Computed values

We ran mBEEF on a Ti_{V} center (site 2 of 2) in tetragonal V2InYO8 (space group I-4m2, #119) (1-in-8 replacement) and found that its net magnetic moment of the simulation cell (spin only) is 0.999 μB and its largest local magnetic moment (spin contribution) is 0.174 μB.
We ran GGA-PBEsol on a Nb_{Sn} center in chalcopyrite SnZnAs2 (space group I-42d, #122) (1-in-8 replacement) and found that its net magnetic moment of the simulation cell (spin only) is 0.926 μB and its largest local magnetic moment (spin contribution) is 0.511 μB.
We ran PBEsol+SOC on a neutral Vac_{Mg} center (5-fold site) in triclinic CuMg2TeO6 (space group P1, #1) (periodic cell with 30 atoms) (remark: doubtful: the moment doesn't fit the electron count, so bands are partly filled on this k-mesh) and found that its net magnetic moment of the simulation cell (spin only) is 2.861 μB, its largest local magnetic moment (spin contribution) is 0.769 μB and its largest magnitude of the atomic orbital moment μL is 0.091 μB.
We ran r2SCAN meta-GGA on a neutral Na vacancy in NaLaCoWO6 (space group P21/m) (40-atom cell) and found that its net magnetic moment of the simulation cell (spin only) is 13 μB and its largest local magnetic moment (spin contribution) is 2.770 μB.
We ran HLE17 on S substituting for P (site 2 of 2) in CsP2H3O6 (space group P-1) (1 in 4) and found that its net magnetic moment of the simulation cell (spin only) is 1 μB and its largest local magnetic moment (spin contribution) is 0.186 μB.
When a Pt_{Au} center (site 2 of 2) in monoclinic AuCsF4 (space group C2/m, #12) (1-in-4 replacement) is calculated with r2SCAN meta-GGA, the net magnetic moment of the simulation cell (spin only) is 1 μB and the largest local magnetic moment (spin contribution) is 0.575 μB.
When a Pb_{In} center (site 4 of 8) in monoclinic ordered InTe0.25Se0.5S0.25 (space group Pm, #6) (1-in-16 replacement) is calculated with optPBE-vdW (remark: doubtful: the moment doesn't fit the electron count, so bands are partly filled on this k-mesh), the net magnetic moment of the simulation cell (spin only) is 0.592 μB and the largest local magnetic moment (spin contribution) is 0.084 μB.
When a Sr_{Rb} center (site 1 of 2) in rhombohedral RbCl (space group R3m, #160) (1-in-14 replacement) is calculated with GGA-PBEsol (remark: doubtful: the moment doesn't fit the electron count, so bands are partly filled on this k-mesh), the net magnetic moment of the simulation cell (spin only) is 0.749 μB and the largest local magnetic moment (spin contribution) is 0.014 μB.
When a neutral Vac_{Al} center in rhombohedral AlGaS3 (space group R32, #155) (periodic cell with 70 atoms) is calculated with GGA-PBEsol (remark: doubtful: the moment doesn't fit the electron count, so bands are partly filled on this k-mesh), the net magnetic moment of the simulation cell (spin only) is 1.557 μB and the largest local magnetic moment (spin contribution) is 0.162 μB.
We ran DFT-LDA on a Ge_{P} center (site 1 of 3) in rhombohedral AlB4P3As2 (space group R3m, #160) (1-in-12 replacement) (remark: doubtful) and found that its net magnetic moment of the simulation cell (spin only) is 0.000 μB and its largest local magnetic moment (spin contribution) is 0.000 μB.
When a neutral Vac_{Co} center in tetragonal TaCo2LaBa2O8 (space group P4/mmm, #123) (periodic cell with 28 atoms) is calculated with HSE06 hybrid DFT, the net magnetic moment of the simulation cell (spin only) is 7.76 μB and the largest local magnetic moment (spin contribution) is 2.498 μB.
When an Ag_{Cd} center (site 4 of 6) in trigonal Cd6STe5 (space group P3m1, #156) (1-in-18 replacement) is calculated with BEEF-vdW (remark: doubtful: the moment doesn't fit the electron count, so bands are partly filled on this k-mesh), the net magnetic moment of the simulation cell (spin only) is 0.527 μB and the largest local magnetic moment (spin contribution) is 0.054 μB.
We ran r2SCAN meta-GGA on Sb substituting for Si in orthorhombic Ba2SiO4 (space group Pnma) (1 in 4) and found that its net magnetic moment of the simulation cell (spin only) is 1 μB and its largest local magnetic moment (spin contribution) is 0.241 μB.
When a Br_{P} center in zinc-blende AlP (space group F-43m, #216) (6.25% Br-doped) is calculated with GGA-PBEsol (remark: doubtful), the net magnetic moment of the simulation cell (spin only) is 0.190 μB and the largest local magnetic moment (spin contribution) is 0.005 μB.
We ran r2SCAN+rVV10 on P substituting for O in Sn2OF5 (space group C2/m) (1 in 4) and found that its net magnetic moment of the simulation cell (spin only) is 1 μB and its largest local magnetic moment (spin contribution) is 0.548 μB.
When a C_{N} center (site 2 of 3) in triclinic MoCa2N3 (space group P-1, #2) (1-in-18 replacement) is calculated with r2SCAN meta-GGA, the net magnetic moment of the simulation cell (spin only) is 1 μB and the largest local magnetic moment (spin contribution) is 0.178 μB.
We ran r2SCAN+rVV10 on a neutral H interstitial in K2Mn3S4 (space group P2/c) (36-atom cell) (remark: not the ground state) and found that its net magnetic moment of the simulation cell (spin only) is 59 μB and its largest local magnetic moment (spin contribution) is 4.379 μB.
When a neutral Vac_{Ga} center (site 1 of 2) in rhombohedral ordered Ga0.4Al0.6N (space group R3m, #160) (periodic cell with 40 atoms) is calculated with GGA-PBEsol, the net magnetic moment of the simulation cell (spin only) is 2.958 μB and the largest local magnetic moment (spin contribution) is 0.536 μB.
When a neutral Mo-on-Bi antisite in MoBiF6 (space group R-3) (32-atom cell) is calculated with MS-B86bl, the net magnetic moment of the simulation cell (spin only) is 15 μB and the largest local magnetic moment (spin contribution) is 2.633 μB.
We ran GGA-PBEsol on F substituting for O (site 2 of 2) in ZnCr2SnO6 (space group R3) (1 in 24) (remark: doubtful: the moment doesn't fit the electron count, so bands are partly filled on this k-mesh) and found that its net magnetic moment of the simulation cell (spin only) is 24.85 μB and its largest local magnetic moment (spin contribution) is 2.649 μB.
When a neutral Vac_{Rb} center in monoclinic AuKRbSb (space group P2_1/m, #11) (periodic cell with 32 atoms) is calculated with r2SCAN meta-GGA, the net magnetic moment of the simulation cell (spin only) is 1 μB.
When a neutral Cl vacancy in MnN4H8Cl2 (space group C2/m) (45-atom cell) is calculated with HLE17, the net magnetic moment of the simulation cell (spin only) is 14 μB and the largest local magnetic moment (spin contribution) is 4.621 μB.
When a Li_{Ta} center in M-TaYO4 (space group C2/c, #15) (1-in-8 replacement) is calculated with PBEsol+SOC, the net magnetic moment of the simulation cell (spin only) is 3.998 μB, the largest local magnetic moment (spin contribution) is 0.643 μB and the largest magnitude of the atomic orbital moment μL is 0.006 μB.
We ran DFT-LDA on a neutral Y vacancy (7-fold site) in Y2MnS4 (space group Cmc21) (28-atom cell) (remark: not the ground state) and found that its net magnetic moment of the simulation cell (spin only) is 17 μB and its largest local magnetic moment (spin contribution) is 4.216 μB.